Calculated properties

According to rVV10, SiCl2F3I in Cmce, #64 (P = 0.5 GPa) has a calculated band gap of 1.83 eV. According to mBEEF, TiTaRe3 in Fmm2 (-2.4% biaxial strain in the (001) plane) has a calculated band gap of 0.00 eV. According to r²SCAN, Ag4Cu5 in I4/mmm has a calculated band gap of 0.00 eV. At the PBEsol level, LaSn2BiO6 (lanthanum tin bismuth oxide) in R-3, #148 (+0.5% uniaxial strain parallel to [11-20]) shows a calculated band gap of 1.09 eV. According to HSE03, Ti2Zr2S7Se in P3m1 has a calculated band gap of 0.45 eV. According to HSEsol+SOC, the Ta-W-Al compound Ta2W3Al2 in R-3m, #166 has a calculated band gap of 0.00 eV. At the r²SCAN0 level, Ga4Al3SbAs6 in R3m, #160 shows a calculated band gap of 1.54 eV. At the rSCAN level, ZrTiVN3 (zirconium titanium vanadium nitride) in P-3m1, #164 (P-3m1 ordering, 33% unlike pairs) shows a calculated band gap of 0.00 eV. According to r²SCAN, the Ba-Hg-Zn compound BaHgZn2 in R3m, #160 (using the BaMgZn2 cell parameters) has a calculated band gap of 0.00 eV. At the BEEF-vdW level, CaNi2Sb2 (calcium nickel antimonide) in I4/mmm, #139 shows a calculated band gap of 0.00 eV. According to PBEsol+DMFT, the Co-Fe-Ni compound Co2FeNi6 in C2/m, #12 has a calculated band gap of 0.00 eV. According to DD-RSH-CAM, C6H9N3S2 in P2_1, #4 has a calculated band gap of 4.21 eV. At the GLLB-SC level, Ba2SrPbS4 in P2/m (on the lattice of Ba2SrCaS4) shows a calculated band gap of 3.93 eV. According to HSE06, Zn2Si2P3Sb in C2, #5 has a calculated band gap of 1.58 eV. According to HSE06, MgCdZnHgTe4 in Pmm2, #25 (-1% uniaxial strain parallel to [010]) has a calculated band gap of 1.45 eV. At the GFN1-xTB (tight binding) level, Zr4PSe5 in C2/m, #12 ((001)-plane biaxial strain: +2.4%, cell clamped out of plane) shows a calculated band gap of 0.00 eV. At the GW (G₀W₀@HSE06) level, Rb3AlF6 (rubidium aluminum fluoride) in I4/mmm, #139 (using the Cs3AlF6 cell parameters) shows a calculated band gap of 9.27 eV. According to N12-SX, Rb3AgH4 (rubidium silver hydride) in Imm2, #44 has a calculated band gap of 2.92 eV. According to r²SCAN, BaSrS2O8 in P-3m1 has a calculated band gap of 5.64 eV. At the HSE06 level, the Ta-Ir compound TaIr in Pmma, #51 shows a calculated band gap of 0.00 eV. At the PBEsol level, Cs2InCl5 (cesium indium chloride) in P4/mmm, #123 (+1% uniaxial strain parallel to [100]) shows a calculated band gap of 2.91 eV. At the PBEsol+DMFT level, Zr2Ti2C3 (zirconium titanium carbide) in C2/m, #12 shows a calculated band gap of 0.00 eV. At the HISS level, LaTlS2 (lanthanum thallium sulfide) in R-3m, #166 shows a calculated band gap of 2.92 eV. In experiments on unstrained Ga0.5In0.5As (alloy, F-43m), the band gap is 0.81 eV. At the revTPSS level, InGaAs2 in R-3m (+1.5% biaxial strain in the (11-20) plane) shows a calculated band gap of 0.00 eV.